- intermetallic Ti4PtLi in P4/mmm: r2SCAN (remark: without LO-TO splitting) highest Γ-point phonon frequency 389 cm-1
- Sc2CdO4 in R3m, on the lattice of Sc2ZnO4: PBEsol lowest zone-centre optic mode frequency (negative when imaginary) 27.79 cm-1, average ε_∞ 4.774, directionally averaged long-wavelength refractive index 2.185, birefringence (n_e − n_o) 0.017
- Zr3S5Te in P3m1: HSE06+D3(BJ) (remark: without LO-TO splitting) highest Γ-point phonon frequency 363 cm-1
- ordered Cd0.5Zn0.5Se0.25Te0.75 in Pmm2: TASK conduction-band effective mass 0.14 m₀